We ran DD-RSH-CAM on Ca substituting for Ga (Ca_Ga) in monoclinic gallium oxide (4i lattice site, nearest-neighbour shell of 6 O atoms, mean separation 2.00 Å) (remark: a lower state may be missing; a further charge may be stable; this method missed its lab check) and found that its lowest charge state that is stable is -1 e.